Calculated properties

Compound & Method & Dipole moment [D] \\
\hline
gaseous Nb(SiH3)(CH3)3Cl & ωB97X-D3(BJ) & 1.83 \\